Simulation summary

WC run on Mg2ScPd3 (P4/mmm) finished: V/N = 16 Å³ per atom
PET-OMAD-S (machine-learned potential) run on MgSe (R3m) finished: V/N = 26 Å³ per atom
r2SCAN run on LuRuIrGa2 (I-4m2) finished: V/N = 17 Å³ per atom
optPBE-vdW run on AuIn2Cu2Sb (R-3m) finished: V/N = 21 Å³ per atom